PBEsol gives the band of the bend of OH bonded to Si (one mode per cell) at the reacting site after the step La-O-H* + Hf(NMe2)4 → La-O-Hf(NMe2)3* + HNMe2 (earlier: LaCp3 binds at O-H and loses Cp as CpH, then H2O replaces the grafted group's Cp with OH, releasing CpH (twice)) on hydroxylated (101) face of α-cristobalite SiO2 with 4.9 OH nm⁻² present as single silanols (simulation cell of 1.6 nm²) (remark: such values missed their lab check in r2SCAN+rVV10; another conformer than in r2SCAN+rVV10; other bonds also changed, which the equation doesn't show; the product may have lower forms) a harmonic wavenumber of 987 cm-1. HSE06 on r2SCAN geometries gives CdSe:In (wurtzite, P63mc) with In_Cd on 6.25% of the Cd sublattice, 1.1×10²¹ cm⁻³ (neutral dopants in a periodic supercell, lattice constants fixed at the undoped r2SCAN+rVV10 values, without SOC) (remark: not checked against measurements) a spectral weight kept by the unfolded band (at the Fermi surface) of 58 %, a share of the band on In (at the Fermi surface) of 28 % and a share of the band on the replaced atom before doping (at the Fermi surface) of 2.8 %.